Calculated properties

When monoclinic BaCu(SeO3)2 (P21/c) is calculated with r2SCAN+U, the electrons per atom (filled shells, O 2p) is 5.0 and the band centre from the valence band top (filled shells, O 2p) is -2.94 eV.